DFT results

Q: What does MACE-MPA-0+D3(BJ) (machine-learned potential) give for monoclinic Ca<sub>4</sub>Bi<sub>4</sub>O<sub>8</sub>IBr<sub>3</sub> (space group No. 8)?
A: The transverse sound velocity v<sub>t</sub> of the polycrystalline aggregate is 1.668 km s⁻¹ and the Debye temperature from elastic wave velocities is 204.4 K.

Q: What does MACE-MPA-0+D3(BJ) (machine-learned potential) give for tetragonal CdInGaGeN<sub>4</sub> (space group No. 82)?
A: The transverse sound velocity v<sub>t</sub> of the polycrystalline aggregate is 3.098 km s⁻¹ and the Debye temperature from elastic wave velocities is 435.4 K.

Task: estimate the MACE-MPA-0 (machine-learned potential) result for monoclinic Ru<sub>2</sub>IrRhCo<sub>5</sub>Pt (space group No. 8).
Answer: transverse sound velocity v<sub>t</sub> of the polycrystalline aggregate 3.220 km s⁻¹ and Debye temperature from elastic wave velocities 454.1 K

Q: What does r2SCAN meta-GGA give for orthorhombic Th<sub>4</sub>N<sub>2</sub>Bi<sub>2</sub>SO (space group No. 21)?
A: The transverse sound velocity v<sub>t</sub> of the polycrystalline aggregate is 1.758 km s⁻¹ and the Debye temperature from elastic wave velocities is 205.2 K.

Q: What does MEAM (force field) give for MnCoFe6Ni16 (space group Cmmm)?
A: The transverse sound velocity v<sub>t</sub> of the polycrystalline aggregate is 3.075 km s⁻¹ and the Debye temperature from elastic wave velocities is 456.2 K.

Task: estimate the PET-OMAD-S (machine-learned potential) result for monoclinic Nb<sub>3</sub>MoAs<sub>6</sub> (space group No. 8).
Answer: transverse sound velocity v<sub>t</sub> of the polycrystalline aggregate 2.875 km s⁻¹ and Debye temperature from elastic wave velocities 361.6 K

Q: What does MACE-MPA-0 (machine-learned potential) give for monoclinic Zr<sub>4</sub>Mo<sub>4</sub>Si<sub>3</sub>Ge (space group No. 6)?
A: The transverse sound velocity v<sub>t</sub> of the polycrystalline aggregate is 3.747 km s⁻¹ and the Debye temperature from elastic wave velocities is 481.3 K.

Task: estimate the SevenNet-0 (machine-learned potential) result for Sr4NiPd3Se8 (space group C2/m).
Answer: transverse sound velocity v<sub>t</sub> of the polycrystalline aggregate 1.583 km s⁻¹ and Debye temperature from elastic wave velocities 178.1 K

Q: What does Stillinger-Weber (force field) give for Cd5SeS2Te2 (space group Cm)?
A: The transverse sound velocity v<sub>t</sub> of the polycrystalline aggregate is 2.247 km s⁻¹ and the Debye temperature from elastic wave velocities is 242.7 K.

Q: What does MACE-MPA-0 (machine-learned potential) give for HfZrPt16 (space group C2/m)?
A: The transverse sound velocity v<sub>t</sub> of the polycrystalline aggregate is 1.932 km s⁻¹ and the Debye temperature from elastic wave velocities is 256.8 K.

Q: What does PET-OMat-S (machine-learned potential) give for Cu4Hg2Si2S4TeSe3 (space group P1)?
A: The transverse sound velocity v<sub>t</sub> of the polycrystalline aggregate is 2.079 km s⁻¹ and the Debye temperature from elastic wave velocities is 247.6 K.

Q: What does PET-OMat-S (machine-learned potential) give for monoclinic FeCu<sub>3</sub>Sb<sub>4</sub>Te<sub>4</sub> (space group No. 6) (remark: not the ground state)?
A: The transverse sound velocity v<sub>t</sub> of the polycrystalline aggregate is 1.525 km s⁻¹ and the Debye temperature from elastic wave velocities is 165.8 K.

Q: What does PET-OMat-S (machine-learned potential) give for rhombohedral Hf<sub>3</sub>ZrIr<sub>2</sub>Ga<sub>6</sub> (space group No. 160)?
A: The transverse sound velocity v<sub>t</sub> of the polycrystalline aggregate is 2.406 km s⁻¹ and the Debye temperature from elastic wave velocities is 311.9 K.

Task: estimate the r2SCAN meta-GGA result for orthorhombic LiCd<sub>2</sub>GaSe<sub>2</sub>S<sub>2</sub> (space group No. 42).
Answer: transverse sound velocity v<sub>t</sub> of the polycrystalline aggregate 2.026 km s⁻¹ and Debye temperature from elastic wave velocities 233.3 K

Task: estimate the PET-OMat-S (machine-learned potential) result for monoclinic Ba<sub>4</sub>Cd<sub>2</sub>As<sub>3</sub>P (space group No. 8).
Answer: transverse sound velocity v<sub>t</sub> of the polycrystalline aggregate 1.671 km s⁻¹ and Debye temperature from elastic wave velocities 173.7 K

Task: estimate the SevenNet-l3i5 (machine-learned potential) result for BaPbZr2O6 (space group R3).
Answer: transverse sound velocity v<sub>t</sub> of the polycrystalline aggregate 2.187 km s⁻¹ and Debye temperature from elastic wave velocities 285.1 K

Task: estimate the DFT (PBEsol) result for PbSnSSe (space group Cm).
Answer: transverse sound velocity v<sub>t</sub> of the polycrystalline aggregate 1.617 km s⁻¹ and Debye temperature from elastic wave velocities 181.9 K

Task: estimate the EAM (force field) result for orthorhombic Co<sub>7</sub>Cu<sub>2</sub>Ag (space group No. 38).
Answer: transverse sound velocity v<sub>t</sub> of the polycrystalline aggregate 2.360 km s⁻¹ and Debye temperature from elastic wave velocities 345.6 K

Task: estimate the PET-OMat-S (machine-learned potential) result for monoclinic Nb<sub>4</sub>Pd<sub>4</sub>SiGe<sub>3</sub> (space group No. 6).
Answer: transverse sound velocity v<sub>t</sub> of the polycrystalline aggregate 2.804 km s⁻¹ and Debye temperature from elastic wave velocities 371.5 K

Task: estimate the PET-OMat-S+D3(BJ) (machine-learned potential) result for rhombohedral Rb<sub>5</sub>CuBiSb (space group No. 160).
Answer: transverse sound velocity v<sub>t</sub> of the polycrystalline aggregate 1.154 km s⁻¹ and Debye temperature from elastic wave velocities 112.9 K

Task: estimate the PET-OMat-S (machine-learned potential) result for Ga8S8Te3Se (space group Pmm2).
Answer: transverse sound velocity v<sub>t</sub> of the polycrystalline aggregate 2.136 km s⁻¹ and Debye temperature from elastic wave velocities 235.0 K

Q: What does MACE-MPA-0 (machine-learned potential) give for Ag12SnGeS2O16 (space group I-4m2)?
A: The transverse sound velocity v<sub>t</sub> of the polycrystalline aggregate is 1.760 km s⁻¹ and the Debye temperature from elastic wave velocities is 238.8 K.

Q: What does PET-MAD-S 1.6 (machine-learned potential) give for tetragonal Mg<sub>8</sub>Hf<sub>3</sub>ZrPb<sub>4</sub> (space group No. 139)?
A: The transverse sound velocity v<sub>t</sub> of the polycrystalline aggregate is 2.192 km s⁻¹ and the Debye temperature from elastic wave velocities is 257.8 K.

Task: estimate the PET-OMAD-S (machine-learned potential) result for tetragonal Sc<sub>10</sub>SnSiSe<sub>8</sub> (space group No. 83).
Answer: transverse sound velocity v<sub>t</sub> of the polycrystalline aggregate 2.951 km s⁻¹ and Debye temperature from elastic wave velocities 358.8 K